First-principles data

We ran ωB97X-D3(BJ) on the gas-phase abstraction ScCp2Cl + SiH3 → ScCp2 + SiH3Cl and found that its entropy of reaction at 298 K and 1 bar is 4.0 J/(mol K) and its ΔZPE_rxn is 1.9 kJ/mol. We ran ωB97X-D3(BJ) on the gas-phase reaction HfCp2Cl2 + SiH3OH → Hf(OSiH3)CpCl2 + CpH (second reactant: a molecular model of a lone silanol, in its smallest model; surface modeled: silica) and found that its entropy of reaction at 298 K and 1 bar is 28.8 J/(mol K). We ran ωB97X-D3(BJ) on the gas-phase ligand-exchange reaction IrCl(CO)3 + Si2H6 → IrH(CO)3 + SiH3SiH2Cl and found that its entropy of reaction at 298 K and 1 bar is 22.4 J/(mol K) and its ΔZPE_rxn is 0.1 kJ/mol. When the gas-phase insertion pathway from MoOCl4 + GeH2 to MoO(GeH2Cl)Cl3 is calculated with ωB97X-D3(BJ), the entropy of reaction at 298 K and 1 bar is -143.6 J/(mol K) and the ΔZPE_rxn is 15.3 kJ/mol. We ran ωB97X-D3(BJ) on the gas-phase silylation WOF4 + SiHCl3 → WO(SiCl3)F3 + HF and found that its entropy of reaction at 298 K and 1 bar is -8.1 J/(mol K) and its ΔZPE_rxn is -3.0 kJ/mol.